According to r2SCAN+SOC, a neutral Pt-on-Zn antisite defect (PtZn) in Ti3Pt2PdZn2Al (Amm2, orthorhombic) (27-atom host supercell) has a density of states within about 0.4 eV of the Fermi level of 0.662 states/eV per atom.
According to r2SCAN, a neutral vacant Na site (VNa) in CsNaC2 (Pbcm, orthorhombic) (supercell size: 32 atoms, reference: pure elements) has a formation energy of 3.50 eV.
According to v2-sregTM, a (11-20) film of CaLaPd4Ga2 (about 9 Å thick, with Ba for the outermost Ca) has a work function of 3.14 eV.
At the vdW-DF level, Hf5VRu4 (P4/mmm, tetragonal) (remark: not the ground state; doubtful) shows a density of states within about 0.2 eV of the Fermi level of 0.605 states/eV per atom.